DFT results

According to r²SCAN, BaTeF6 (space group Cm) has a magnetic moment of 0.0 μB/atom. According to r²SCAN, Lu5In5Te8Se2 (space group R3m) has a magnetic moment of 0.0 μB/atom. At the HSE06 level, Th2SiH2S (space group P-6m2) shows a calculated band gap of 0.0 eV. At the r²SCAN+U level, Sr5Cu2O8 (space group I4/mmm) shows a density of 5.42 g/cm³ and an energy above competing phases of 39 meV/atom. At the r²SCAN+rVV10 level, BaBe8As2P4 (space group Immm) shows a density of 3.53 g/cm³, an energy above competing phases of 28 meV/atom and a cohesive energy of 4.03 eV/atom. At the r²SCAN+rVV10 with independent particles and HSE06's gap, at long wavelengths level, Ga5As5H5IBr4 (space group Cm) shows a long-wave birefringence by independent particles of 0.248. According to HSE06, ZnGa4ON4 (space group P3m1) has a complexity factor of the electrons in HSE06 of 0.9, an electron mass in HSE06, in the lightest direction of 0.27 mₑ, an electron mass in HSE06, in the heaviest direction of 0.52 mₑ, a least vertical distance from the electrons' band to the next, near its edge, in HSE06 of 0.70 eV, an assured complexity factor of the electrons in HSE06 of 0.9 and an assured density-of-states mass of the electrons in HSE06 of 0.30 mₑ. According to r²SCAN, ZrBe4C3 (space group R-3m) has a density of 4.02 g/cm³, an energy above competing phases of 60 meV/atom, a cohesive energy of 5.87 eV/atom and a states at Fermi level of 0.06 per eV per atom.